Q: What does r2SCAN give for Cd₅PtTh₃ [P6̄2m]?
A: The electron velocity at the Fermi level is 2.78 10⁵ m/s.

Task: estimate the r2SCAN+rVV10 result for PdZrSe2S2 [R-3m] (no spin).
Answer: shear elastic modulus 19.2 GPa and Young's modulus 49.3 GPa

Q: What does r2SCAN+rVV10 give for Ca3SbI3 [Pm-3m]?
A: The ΔEf is -1.65 eV/atom.

Q: What does r2SCAN give for LaBN2 [R-3m]?
A: The ΔEf is -1.47 eV/atom.